crystal	system	method	remark	result
gas-phase reaction ZrCl4(OMe2) → ZrCl4 + Me2O	-	a collision-limit estimate on CCSD(T)//PBE0-D3(BJ)	not checked against measurements	log10 k_∞ (s⁻¹), upper bound, 200 °C 9.3; log10 k_∞ (s⁻¹), upper bound, 300 °C 10.7; log10 k_∞ (s⁻¹), upper bound, 400 °C 11.7
gas-phase reaction Ni(CO)3(PEt3) → Ni(CO)2(PEt3) + CO	-	a collision-limit estimate on ωB97M-V//PBE0-D3(BJ)	not checked against measurements; unsure, as CCSD(T) disagrees	log10 k_∞ (s⁻¹), upper bound, 200 °C 6.7; log10 k_∞ (s⁻¹), upper bound, 300 °C 8.8; log10 k_∞ (s⁻¹), upper bound, 400 °C 10.4
gas-phase reaction [PbI2]2 → 2 PbI2	-	a collision-limit estimate on r2SCAN-D4//PBE0-D3(BJ)	not checked against measurements	log10 k_∞ (s⁻¹), upper bound, 200 °C 7.2; log10 k_∞ (s⁻¹), upper bound, 300 °C 9.3; log10 k_∞ (s⁻¹), upper bound, 400 °C 10.9
gas-phase reaction SnCl4(OH2) → SnCl4 + H2O	-	a collision-limit estimate on ωB97M-V//PBE0-D3(BJ)	not checked against measurements	log10 k_∞ (s⁻¹), upper bound, 200 °C 13.0
gas-phase reaction Hf(GeH3)(NMe2)3 → Hf(NMe2)3 + GeH3	-	a collision-limit estimate on PBE0-D3(BJ)	not checked against measurements	log10 k_∞ (s⁻¹), upper bound, 200 °C -14.0; log10 k_∞ (s⁻¹), upper bound, 300 °C -8.4; log10 k_∞ (s⁻¹), upper bound, 400 °C -4.4
the gas-phase reaction Mg(EtCp)2 → Mg(EtCp) + EtCp	-	a collision-limit estimate on r2SCAN-D4//PBE0-D3(BJ)	not checked against measurements	log10 k_∞ (s⁻¹), upper bound, 200 °C -14.0; log10 k_∞ (s⁻¹), upper bound, 300 °C -7.9; log10 k_∞ (s⁻¹), upper bound, 400 °C -3.7
gas-phase reaction GeF(OH)3 → Ge(OH)3 + F	-	a collision-limit estimate on PBE0-D3(BJ)	not checked against measurements	log10 k_∞ (s⁻¹), upper bound, 200 °C -40.1; log10 k_∞ (s⁻¹), upper bound, 300 °C -30.1; log10 k_∞ (s⁻¹), upper bound, 400 °C -23.1
gas-phase reaction Ca(acnac)2 → Ca(acnac) + acnac	acnac: 4-methylamino-3-penten-2-onato	a collision-limit estimate on CCSD(T)//PBE0-D3(BJ)	not checked against measurements	log10 k_∞ (s⁻¹), upper bound, 200 °C -31.6; log10 k_∞ (s⁻¹), upper bound, 300 °C -22.6; log10 k_∞ (s⁻¹), upper bound, 400 °C -16.2
gas-phase reaction Pt(PF3)2 → Pt(PF3) + PF3	-	a collision-limit estimate on ωB97M(2)//PBE0-D3(BJ)	not checked against measurements	log10 k_∞ (s⁻¹), upper bound, 200 °C -2.6; log10 k_∞ (s⁻¹), upper bound, 300 °C 0.9; log10 k_∞ (s⁻¹), upper bound, 400 °C 3.4
gas-phase reaction [GaMe2(NEt2)]2 → 2 GaMe2(NEt2)	-	a collision-limit estimate on PBE0-D3(BJ)	not checked against measurements	log10 k_∞ (s⁻¹), upper bound, 200 °C 1.9; log10 k_∞ (s⁻¹), upper bound, 300 °C 5.1; log10 k_∞ (s⁻¹), upper bound, 400 °C 7.3
gas-phase reaction Ti(MeCp)H3 → Ti(MeCp)H2 + H	-	a collision-limit estimate on PBE0-D3(BJ)	not checked against measurements	log10 k_∞ (s⁻¹), upper bound, 200 °C -7.5; log10 k_∞ (s⁻¹), upper bound, 300 °C -3.1; log10 k_∞ (s⁻¹), upper bound, 400 °C 0.0
gas-phase reaction SiMe3(nPr) → SiMe3 + nPr	-	a collision-limit estimate on ωB97M(2)//PBE0-D3(BJ)	not checked against measurements	log10 k_∞ (s⁻¹), upper bound, 200 °C -21.8; log10 k_∞ (s⁻¹), upper bound, 300 °C -14.5; log10 k_∞ (s⁻¹), upper bound, 400 °C -9.3
the gas-phase reaction GaH3(C2H4) → GaH3 + C2H4	-	a collision-limit estimate on CCSD(T)//PBE0-D3(BJ)	not checked against measurements; a ligand is only loosely held	log10 k_∞ (s⁻¹), upper bound, 200 °C 12.3; log10 k_∞ (s⁻¹), upper bound, 300 °C 13.0
the gas-phase reaction [Li(OH)]2 → 2 Li(OH)	-	a collision-limit estimate on r2SCAN-D4//PBE0-D3(BJ)	not checked against measurements	log10 k_∞ (s⁻¹), upper bound, 200 °C -11.1; log10 k_∞ (s⁻¹), upper bound, 300 °C -6.2; log10 k_∞ (s⁻¹), upper bound, 400 °C -2.8
the gas-phase reaction NbF4(NH2) → NbF4 + NH2	-	a collision-limit estimate on ωB97M(2)//PBE0-D3(BJ)	not checked against measurements	log10 k_∞ (s⁻¹), upper bound, 200 °C -19.9; log10 k_∞ (s⁻¹), upper bound, 300 °C -13.2; log10 k_∞ (s⁻¹), upper bound, 400 °C -8.5
gas-phase reaction TeMe(SiMe3) → TeMe + SiMe3	-	a collision-limit estimate on r2SCAN-D4//PBE0-D3(BJ)	not checked against measurements; spin-orbit coupling is treated only roughly	log10 k_∞ (s⁻¹), upper bound, 200 °C -10.6; log10 k_∞ (s⁻¹), upper bound, 300 °C -5.6; log10 k_∞ (s⁻¹), upper bound, 400 °C -2.0
the gas-phase reaction Mo(OiPr)4 → Mo(OiPr)3 + OiPr	-	a collision-limit estimate on PBE0-D3(BJ)	not checked against measurements; a ground state's spin is unsure	log10 k_∞ (s⁻¹), upper bound, 200 °C -14.0; log10 k_∞ (s⁻¹), upper bound, 300 °C -7.9; log10 k_∞ (s⁻¹), upper bound, 400 °C -3.7
gas-phase reaction Ti(C5Me5)Et3 → Ti(C5Me5)Et2 + Et	-	a collision-limit estimate on ωB97M(2)//PBE0-D3(BJ)	not checked against measurements	log10 k_∞ (s⁻¹), upper bound, 200 °C -4.5; log10 k_∞ (s⁻¹), upper bound, 300 °C -0.3; log10 k_∞ (s⁻¹), upper bound, 400 °C 2.6
gas-phase reaction Hf(MeCp)2Me(OMe) → Hf(MeCp)2Me + OMe	-	a collision-limit estimate on r2SCAN-D4//PBE0-D3(BJ)	not checked against measurements	log10 k_∞ (s⁻¹), upper bound, 200 °C -27.4; log10 k_∞ (s⁻¹), upper bound, 300 °C -19.3; log10 k_∞ (s⁻¹), upper bound, 400 °C -13.5
gas-phase reaction ZrCl3(OtBu) → ZrCl3 + OtBu	-	a collision-limit estimate on CCSD(T)//PBE0-D3(BJ)	not checked against measurements	log10 k_∞ (s⁻¹), upper bound, 200 °C -37.3; log10 k_∞ (s⁻¹), upper bound, 300 °C -27.5; log10 k_∞ (s⁻¹), upper bound, 400 °C -20.5
gas-phase reaction ZrCl4(PMe3) → ZrCl4 + PMe3	-	a collision-limit estimate on r2SCAN-D4//PBE0-D3(BJ)	not checked against measurements	log10 k_∞ (s⁻¹), upper bound, 200 °C 7.5; log10 k_∞ (s⁻¹), upper bound, 300 °C 9.4; log10 k_∞ (s⁻¹), upper bound, 400 °C 10.7
gas-phase reaction PH2(NEtMe) → PH2 + NEtMe	-	a collision-limit estimate on PBE0-D3(BJ)	not checked against measurements	log10 k_∞ (s⁻¹), upper bound, 200 °C -9.9; log10 k_∞ (s⁻¹), upper bound, 300 °C -4.9; log10 k_∞ (s⁻¹), upper bound, 400 °C -1.4
gas-phase reaction ZrCl3(O2CH) → ZrCl3 + O2CH	-	a collision-limit estimate on r2SCAN-D4//PBE0-D3(BJ)	not checked against measurements	log10 k_∞ (s⁻¹), upper bound, 200 °C -33.4; log10 k_∞ (s⁻¹), upper bound, 300 °C -24.3; log10 k_∞ (s⁻¹), upper bound, 400 °C -17.9
the gas-phase reaction Ir(MeCp)(chd) → Ir(chd) + MeCp	chd: 1,3-cyclohexadiene	a collision-limit estimate on PBE0-D3(BJ)	not checked against measurements	log10 k_∞ (s⁻¹), upper bound, 200 °C -35.6; log10 k_∞ (s⁻¹), upper bound, 300 °C -25.7; log10 k_∞ (s⁻¹), upper bound, 400 °C -18.7
gas-phase reaction GeMe3(NEt2) → GeMe3 + NEt2	-	a collision-limit estimate on PBE0-D3(BJ)	not checked against measurements	log10 k_∞ (s⁻¹), upper bound, 200 °C -12.8; log10 k_∞ (s⁻¹), upper bound, 300 °C -7.2; log10 k_∞ (s⁻¹), upper bound, 400 °C -3.2
gas-phase reaction Zr(CF3)(OMe)3 → Zr(OMe)3 + CF3	-	a collision-limit estimate on r2SCAN-D4//PBE0-D3(BJ)	not checked against measurements	log10 k_∞ (s⁻¹), upper bound, 200 °C -12.3; log10 k_∞ (s⁻¹), upper bound, 300 °C -6.7; log10 k_∞ (s⁻¹), upper bound, 400 °C -2.7
gas-phase reaction AlF2Cl → AlF2 + Cl	-	a collision-limit estimate on CCSD(T)//PBE0-D3(BJ)	not checked against measurements	log10 k_∞ (s⁻¹), upper bound, 200 °C -36.5; log10 k_∞ (s⁻¹), upper bound, 300 °C -27.2; log10 k_∞ (s⁻¹), upper bound, 400 °C -20.7
gas-phase reaction Ta(iBu)F4 → TaF4 + iBu	-	a collision-limit estimate on ωB97M-V//PBE0-D3(BJ)	not checked against measurements	log10 k_∞ (s⁻¹), upper bound, 200 °C -11.0; log10 k_∞ (s⁻¹), upper bound, 300 °C -5.6; log10 k_∞ (s⁻¹), upper bound, 400 °C -1.8
the gas-phase reaction Ga(NMe2) → Ga + NMe2	-	a collision-limit estimate on CCSD(T)//PBE0-D3(BJ)	not checked against measurements	log10 k_∞ (s⁻¹), upper bound, 200 °C -17.3; log10 k_∞ (s⁻¹), upper bound, 300 °C -11.4; log10 k_∞ (s⁻¹), upper bound, 400 °C -7.2
gas-phase reaction [InCl3]2 → 2 InCl3	-	a collision-limit estimate on r2SCAN-D4//PBE0-D3(BJ)	not checked against measurements	log10 k_∞ (s⁻¹), upper bound, 200 °C 4.4; log10 k_∞ (s⁻¹), upper bound, 300 °C 6.9; log10 k_∞ (s⁻¹), upper bound, 400 °C 8.6
gas-phase reaction NCl → N + Cl	-	a collision-limit estimate on ωB97M(2)//PBE0-D3(BJ)	not checked against measurements	log10 k_∞ (s⁻¹), upper bound, 200 °C -13.5; log10 k_∞ (s⁻¹), upper bound, 300 °C -8.5; log10 k_∞ (s⁻¹), upper bound, 400 °C -5.0
gas-phase reaction [InCl2(NMe2)]2 → 2 InCl2(NMe2)	-	a collision-limit estimate on CCSD(T)//PBE0-D3(BJ)	not checked against measurements	log10 k_∞ (s⁻¹), upper bound, 200 °C -7.8; log10 k_∞ (s⁻¹), upper bound, 300 °C -2.9; log10 k_∞ (s⁻¹), upper bound, 400 °C 0.5